Computed values

crystal  symmetry  system  theory  remark  result
polar o-phase (Pca21) HfO2 (101) film with 8 layers of metal ions and vacuum on both sides  -  polar c direction, ε∥ = +1.5% (biaxial), both faces bare  r2SCAN+rVV10  not checked against measurements; it may have no barrier to the lower form; only metastable  mean bond length in cation layer 7 (counted from the polarization's positive face) 2.102 Å; mean bond length in cation layer 8 (counted from the polarization's positive face) 2.048 Å
GeSi3  P-4m2  Ca on Ge's site, an ordered alloy  DFT-r2SCAN  this charge state isn't settled; may be far off, from a poor partition  Bader charge of the Ca atom (defect charge +1) 1.38 e; Bader charge of the Ca atom (defect charge -1) 1.36 e; Bader charge of the Ca atom (defect charge -2) 1.35 e
Hf0.5Zr0.5O2 (polar orthorhombic, No. 29) doped with Sc and Ta on 6.25% and 6.25% of the cation sites respectively  -  stress-free, single Hf14Zr14Sc2Ta2O64 special quasirandom structure, collective polarization reversal through the Pbcm intermediate with oxygen crossing the cation planes  DFT-r2SCAN  not checked against measurements  switching barrier 157.0 meV per formula unit; energy of the reversed state relative to the start, with the dopants left in place 0.8 meV per formula unit; spontaneous polarization (half the charge switched along c) 68.9 μC/cm²
clean Pt(111) vs. amorphous HfO2 with 6.7 OH/nm²  -  initial uptake of tetrakis(dimethylamido)hafnium after the inhibitor bis(dimethylamino)dimethylsilane (100 Pa; a layer with a one-molecule gap in each cell wherever it stays), partial pressure of the precursor: 10 Pa  transition-state theory on optB88-vdW//r2SCAN+rVV10 (no better than guessing on published processes)  r2SCAN+rVV10 missed its lab check on sticking probabilities; first steps on ideal surfaces, not a film's selectivity; one patch of a glass that a learned potential made; this approach missed its lab check on selectivity; uptake on HfO2 may be too high; uptake on Pt(111) may be too high  log10 of the uptake rate on Pt(111) over that on HfO2 (150 °C) 0.0; log10 of the uptake rate on Pt(111) over that on HfO2 (250 °C) 0.0; log10 of the uptake rate on Pt(111) over that on HfO2 (350 °C) 0.0